DFT results

When CeRuSi (space group P4/nmm) is calculated with DFT (r2SCAN), the Ce local moment is 0.97 μB and the Ru local moment is -0.05 μB.
When Ta2Co2Al (space group P4/mbm) is calculated with DFT (r2SCAN), the net magnetic moment μ is 0.0 Bohr magnetons per atom.
We ran r2SCAN+U on RbCoS2O8 (space group P-1, #2) and found that its ⟨q_Bader⟩(Rb) is 0.92 e, its ⟨q_Bader⟩(Co) is 1.90 e, its ⟨q_Bader⟩(S) is 4.10 e and its ⟨q_Bader⟩(O) is -1.38 e.
We ran r2SCAN+rVV10 on the barium silver osmium bromide BaAg2OsBr8 (space group P-1, #2) and found that its maximum spin moment within an atomic sphere is 1.13 μB.
We ran DFT (r2SCAN) on the calcium rhodium silicide CaRh6Si4 (space group P-6m2, #187) and found that its electronic DOS at the Fermi energy is 0.32 per eV per atom.
We ran r2SCAN+rVV10 on RbAg2AsCl8 (space group P-1) and found that its Bader volume averaged over Rb sites is 27.3 Å^3, its Bader volume averaged over Ag sites is 20.2 Å^3, its Bader volume averaged over As sites is 12.4 Å^3 and its Bader volume averaged over Cl sites is 27.9 Å^3.
We ran DFT (r2SCAN) on the Cu-Ag-Au compound Cu2Ag2Au3 (space group Cmmm, #65) and found that its PDOS(E_F) of copper 3d orbitals per eV per atom of Cu is 0.096, its PDOS(E_F) of silver 4d orbitals per eV per atom of Ag is 0.031 and its PDOS(E_F) of gold 5d orbitals per eV per atom of Au is 0.091.
When the Rh-Cu-Ga compound Rh3CuGa2 (space group P-3m1, #164) is calculated with DFT (r2SCAN), the ΔH_f is -0.6 eV per atom.